Simulation summary

Sc5PtAg4 (P4/mmm) by r2SCAN → B0 98 GPa
VNi5Zn4 (P4/mmm) by r2SCAN → B0 180 GPa
ZrPdAgIn (F-43m) by r2SCAN → B0 134 GPa
RbF·H2O (Pnma) by r2SCAN → B0 22 GPa
ScSe (scandium monoselenide) (P6_3/mmc) by r2SCAN → B0 83 GPa
BaY5Bi6 (C2/m) by r2SCAN+rVV10 → B0 53 GPa
Fe6GaAl5 (Cmmm) by r2SCAN → B0 140 GPa
La2MgS4 (Pnma) by r2SCAN+rVV10 → B0 57 GPa
Sr2AlSiP (P21/m) by r2SCAN+rVV10 → B0 40 GPa
YNbB4 (P6/mmm) by r2SCAN → B0 225 GPa
SrRhPtGe2 (P4/nmm) by r2SCAN → B0 114 GPa
Hf2ON2 (P2_1/m) by r2SCAN → B0 183 GPa
La2Co3 (Cmce) by r2SCAN → B0 64 GPa
C8H18N3S3V (P2_1) by r2SCAN+rVV10 → B0 13 GPa
ZrVO4 (P2/c) by r2SCAN+U → B0 235 GPa
MnPd4Cu3 (P4/mmm) by r2SCAN → B0 163 GPa
Mg2Cu2In (C2/m) by r2SCAN → B0 73 GPa
SrAgGaF6 (P-31c) by r2SCAN → B0 48 GPa
NpZr3N6 (R-3) by r2SCAN → B0 211 GPa
C12H22CdCl2N4S2 (P-1) by r2SCAN+rVV10 → B0 17 GPa
C4H14N2O10Te2V2 (P-1) by r2SCAN+U+rVV10 → B0 27 GPa
MgCr3O9 (Cc) by r2SCAN+U → B0 24 GPa
YPdPtIn (P-6m2) by r2SCAN → B0 122 GPa
paraelectric hexagonal YMnO3 (P63/mmc) by r2SCAN+U → B0 171 GPa
Ba5Ag2Sn (I4/mcm) by r2SCAN → B0 20 GPa
Sc2ON (R-3m) by r2SCAN → B0 199 GPa
Sc6As3PS2 (C2/m) by r2SCAN → B0 97 GPa
Nb6VRu (I4/mmm) by r2SCAN → B0 186 GPa
ordered Mg2IrSn0.5Ge0.5 (P-6m2) by r2SCAN → B0 107 GPa
YZnAl (P6_3/mmc) by r2SCAN → B0 76 GPa
Ba5Zn6 (Cmmm) by r2SCAN → B0 22 GPa
Hf2ZrZn6 (P6/mmm) by r2SCAN → B0 120 GPa